DFT results

Crystal	Symmetry	Functional	Result
triclinic C6H5AsN2S2	P-1, no. 2	r²SCAN+rVV10	field gradient Vzz (As) -30.7 ×10²¹ V/m²; field gradient's asymmetry (As) 0.71; quadrupole coupling size (As) 231 MHz; highest NQR line (As) 124 MHz
NbWIr6	P4/mmm	r²SCAN	mean Bader basin volume (Nb) 11.1 Å³; mean Bader basin volume (W) 12.0 Å³; mean Bader basin volume (Ir) 15.7 Å³
double perovskite NaCa2IO6	-	r²SCAN	bulk over shear modulus 1.71; longitudinal sound speed 6.07 km/s; transverse sound speed 3.48 km/s; mean sound speed 3.87 km/s; Debye temperature 494 K; minimum lattice thermal conductivity 1.3 W/(m K)
MnHAsO4·H2O	P21	r²SCAN+U+rVV10 shifted to the HSE06 gap	onset of direct absorption at 1 per μm 4.65 eV; calculated onset above band gap 0.89 eV; onset of direct absorption at 10 per μm 5.60 eV; direct absorption at 589 nm 0.00 per μm; efficiency of an ideal solar cell 0.5 μm thick by direct absorption 0.0 %